Calculated properties

O vacancy with added NH near the interface of amorphous Al2O3 on amorphous InGaZnO4, 0.2 Å into the amorphous InGaZnO4 from interface 1 | r²SCAN (remark: one site in one model; a lower structure may be missing; the passivant doesn't stay bonded at the defect; includes a wider rearrangement of the stack; an unsure charge correction; not checked against measurements) | binding energy (positive if bound) relative to a free NH radical (Fermi level at mid-gap of amorphous InGaZnO4) 2.74 eV
oxygen vacancy after NH addition in the near-interface region of an all-amorphous SiO2-on-InGaZnO4 stack (model #2), 1.3 Å into the amorphous InGaZnO4 from interface 2 | r²SCAN (remark: one site in one model; not checked against measurements) | binding energy (positive if bound) relative to a free NH radical (charge 0 before and after) 4.22 eV